compound & space group & theory & result \\
\hline
BiGaS$_{6}$Y$_{2}$ & P2$_{1}$/m, monoclinic & r2SCAN shifted to the HSE06 gap+SOC & static refractive index n(0) 2.55; high-frequency relative permittivity 6.48; n(589 nm) 2.79; Δn(λ → ∞) 0.141; double refraction for 589 nm light 0.205; direct absorption onset at α = 1 μm⁻¹ 2.35 eV \\
CsZn4SbO7 & P63mc & r2SCAN shifted to the HSE06 gap & static refractive index n(0) 1.96; high-frequency relative permittivity 3.86; n(589 nm) 2.04; Δn(λ → ∞) 0.011; double refraction for 589 nm light 0.014; Abbe coefficient 13 \\
SrCaSi & P4/nmm & r2SCAN shifted to the HSE06 gap & static refractive index n(0) 3.40; high-frequency relative permittivity 11.5; n(589 nm) 4.34; Δn(λ → ∞) 0.250; double refraction for 589 nm light 0.983; direct absorption onset at α = 1 μm⁻¹ 1.11 eV \\
BaEr$_{2}$NiO$_{5}$ & Immm, orthorhombic & r2SCAN+U shifted to the HSE06 gap & static refractive index n(0) 2.01; high-frequency relative permittivity 4.06; n(589 nm) 2.05; Δn(λ → ∞) 0.031; double refraction for 589 nm light 0.035; Abbe coefficient 37 \\
C$_{14}$H$_{14}$BrNO & P$\bar{1}$, triclinic & r2SCAN+rVV10 shifted to the HSE06 gap & static refractive index n(0) 1.96; high-frequency relative permittivity 3.82; n(589 nm) 2.11; Δn(λ → ∞) 0.719; double refraction for 589 nm light 0.935; Abbe coefficient 6.1 \\
BrCs$_{4}$FS & P2$_{1}$/m, monoclinic & r2SCAN+rVV10 shifted to the HSE06 gap & static refractive index n(0) 1.74; high-frequency relative permittivity 3.04; n(589 nm) 1.81; Δn(λ → ∞) 0.033; double refraction for 589 nm light 0.050; direct absorption onset at α = 1 μm⁻¹ 2.90 eV \\
F$_{6}$Tl$_{3}$W & C2/m, monoclinic & r2SCAN+U shifted to the HSE06 gap & static refractive index n(0) 1.91; high-frequency relative permittivity 3.63; n(589 nm) 1.98; Δn(λ → ∞) 0.038; double refraction for 589 nm light 0.073; direct absorption onset at α = 1 μm⁻¹ 2.13 eV \\
Sr2VO4Cl & Pbcm & r2SCAN shifted to the HSE06 gap & static refractive index n(0) 1.83; high-frequency relative permittivity 3.34; n(589 nm) 1.86; Δn(λ → ∞) 0.037; double refraction for 589 nm light 0.040; Abbe coefficient 35 \\
CaGaO$_{5}$Ta & C2/c, monoclinic & r2SCAN shifted to the HSE06 gap & static refractive index n(0) 1.92; high-frequency relative permittivity 3.67; n(589 nm) 1.95; Δn(λ → ∞) 0.009; double refraction for 589 nm light 0.014; Abbe coefficient 37 \\
C$_{7}$H$_{6}$F$_{2}$ & P2$_{1}$/c, monoclinic & r2SCAN+rVV10 shifted to the HSE06 gap & static refractive index n(0) 1.69; high-frequency relative permittivity 2.87; n(589 nm) 1.73; Δn(λ → ∞) 0.236; double refraction for 589 nm light 0.265; Abbe coefficient 27 \\
K2BaNp2S7 & I4/mmm & r2SCAN+rVV10 shifted to the HSE06 gap & static refractive index n(0) 2.76; high-frequency relative permittivity 7.62; n(589 nm) 2.57; Δn(λ → ∞) 0.083; double refraction for 589 nm light 0.764; direct absorption onset at α = 1 μm⁻¹ 1.17 eV \\
RbLuP2S6 & P-1 & r2SCAN shifted to the HSE06 gap & static refractive index n(0) 2.22; high-frequency relative permittivity 4.95; n(589 nm) 2.32; Δn(λ → ∞) 0.216; double refraction for 589 nm light 0.244; Abbe coefficient 18 \\
C16H22N2 & P-1 & r2SCAN+rVV10 shifted to the HSE06 gap & static refractive index n(0) 1.75; high-frequency relative permittivity 3.06; n(589 nm) 1.79; Δn(λ → ∞) 0.298; double refraction for 589 nm light 0.351; Abbe coefficient 23 \\
Cl$_{4}$Cs$_{2}$GeI$_{2}$ & I4/mmm, tetragonal & r2SCAN+rVV10 shifted to the HSE06 gap & static refractive index n(0) 1.99; high-frequency relative permittivity 3.96; n(589 nm) 2.25; Δn(λ → ∞) 0.185; double refraction for 589 nm light 0.292; direct absorption onset at α = 1 μm⁻¹ 2.07 eV \\
BiScO3 & P21/c & r2SCAN shifted to the HSE06 gap & static refractive index n(0) 2.25; high-frequency relative permittivity 5.05; n(589 nm) 2.32; Δn(λ → ∞) 0.064; double refraction for 589 nm light 0.071; Abbe coefficient 22 \\
Bi2MnPdO6 & R3 & r2SCAN+U shifted to the HSE06 gap & static refractive index n(0) 3.29; high-frequency relative permittivity 10.8; n(589 nm) 3.24; Δn(λ → ∞) 0.107; double refraction for 589 nm light 1.839; direct absorption onset at α = 1 μm⁻¹ 1.33 eV \\